First-principles data

borophosphosilicate glass with three B and two P to 14 Si (modelled as Si28B6P4O75), reaction P=O + HF → P(F)-OH of one molecule with one P=O bond, at one 1.46 Å bond picked for a low transition state and for a low product, with the attacked P bonded to 4 O, and the double bond's O to 1 P by PBE0-D3(BJ) on r²SCAN+rVV10 geometries (remark: the same calculation in r2SCAN+rVV10 missed its lab check on reaction energies; the glass is a bond-switching model) => energy change on reaction, starting from the free gas and the gas-free glass (negative when favoured) -0.46 eV
surface reaction CF3CO_ads → CF3_ads + CO_ads on Rh(111) with an I precoverage of 4.0 × 10¹⁴ atoms/cm², 1.01 nm² of surface per periodic cell by RPBE//rev-vdW-DF2 (remark: not checked against measurements) => reaction energy E_rxn, non-interacting separate adsorbates -0.79 eV
elementary step *Al(CH3)2 + *MoCl5 → *Al(CH3)2Cl + *MoCl4 on the Mo(111) surface by optB88-vdW//rev-vdW-DF2 (remark: this method puts whole depositions too far uphill) => reaction energy E_rxn, non-interacting separate adsorbates -0.69 eV
H-terminated Si0.75Ge0.25(001)-(2×1), pseudomorphically strained to Si (−1.0%), reaction SiH2(g) + H* → SiH3* (insertion in a surface bond) at a surface Si atom, cell cross-section 2.36 nm² parallel to the surface by rev-vdW-DF2//r²SCAN+rVV10 (remark: not checked against measurements; a structure isn't fully relaxed; one random arrangement of the alloy) => ΔE_rxn from the separated reactants to the product -2.76 eV
a-SiO2, reaction Si-O + HF → Si-F + H-O of one molecule with one Si-O bond, for one 1.62 Å Si–O bond chosen for its low-energy transition state, attacked Si coordinated by 4 O, leaving O by 2 Si, Si–O–Si angle 128° by r²SCAN+rVV10 (remark: this method missed its lab check on reaction energies; a learned potential made the glass) => energy change on reaction, starting from the free gas and the gas-free glass (negative when favoured) -0.33 eV
H2O2(ads) → 2 OH(ads) on Cu(111) by RPBE//rev-vdW-DF2 (remark: not checked against measurements) => reaction energy E_rxn, non-interacting separate adsorbates -2.69 eV
the reaction HCO* → CH* + O* on Ir(111) by r²SCAN+rVV10//rev-vdW-DF2 (remark: not checked against measurements) => reaction energy E_rxn, non-interacting separate adsorbates -0.35 eV
surface reaction cyclo[C(CC)CCHCHCH]* → CCHCHCHCCC* over the Al/Co-terminated (110) plane of CoAl by RPBE//rev-vdW-DF2 (remark: not checked against measurements) => reaction energy E_rxn, non-interacting separate adsorbates 0.20 eV
reaction Ni(iPr-amd)2* + H* → Ni(iPr-amd)* + HiPr-amd* on Ni/Si-terminated NiSi(111), HiPr-amd: N,N'-diisopropylacetamidine, iPr-amd: N,N'-diisopropylacetamidinate by rev-vdW-DF2 (remark: this method puts whole depositions too far uphill) => reaction energy E_rxn, non-interacting separate adsorbates -2.32 eV
surface reaction I2(ads) → 2 I(ads) on Si-terminated IrSi(011) (lattice constants b < a < c) by RPBE//rev-vdW-DF2 (remark: not checked against measurements) => reaction energy E_rxn, non-interacting separate adsorbates -1.72 eV
amorphous Al2O3 with 7.2 OH per 100 Å² of surface, reaction O-H* + MoCl5 → O-MoCl4* + HCl at a full inhibitor layer of acetylacetone (enol) (bound by Hacac + OH* → C5H7O2* + H2O; 3.6 per nm²), cell footprint 1.11 nm² by HSE06-D3(BJ)//r²SCAN+rVV10 (remark: not checked against measurements; a surface atom is drawn up, over an unknown barrier; one patch of a glass that a learned potential made; the slab has a lower form) => reaction energy to the adsorbed products, relative to the separated reactants -0.61 eV, ΔE_rxn (separated reactants → separated products) -0.27 eV
reaction Ti(N(CH3)2)(NH2)(Cp)* + H* → Ti(NH2)(Cp)* + HN(CH3)2* on N/Ti-terminated TiN(100) by rev-vdW-DF2 (remark: this method puts whole depositions too far uphill) => reaction energy E_rxn, non-interacting separate adsorbates 0.37 eV
clean amorphous HfO2, reaction aniline → NHPh* + H* (by N-H scission), cell footprint 1.19 nm² by ωB97M-V//r²SCAN+rVV10 (remark: not checked against measurements; one patch of a glass that a learned potential made) => ΔE_rxn (separated reactants → adsorbed products, surface annealed) -2.12 eV
reaction NO* → N* + O* on Mo/N-terminated β-Mo2N(001) by RPBE//rev-vdW-DF2 (remark: not checked against measurements) => reaction energy E_rxn, non-interacting separate adsorbates -1.73 eV
elementary step OOH* + * → O2* + H* on W(110) by optB88-vdW//rev-vdW-DF2 (remark: not checked against measurements) => reaction energy E_rxn, non-interacting separate adsorbates 0.25 eV
otherwise H-covered Ge(110), reaction SiH2Cl* → SiH* + HCl(g) (elimination from an adsorbed fragment; the group's Cl leaves with one of its own H atoms) at two bonded surface atoms (Ge-SiH2Cl and Ge-H), 1.36 nm² cell by ωB97M-V//r²SCAN+rVV10 with a CCSD(T) cluster correction (remark: not checked against measurements) => energy change of reaction, final state = separated products 3.05 eV, ΔE_rxn (adsorbed products, before desorption) 2.86 eV, product desorption energy 0.19 eV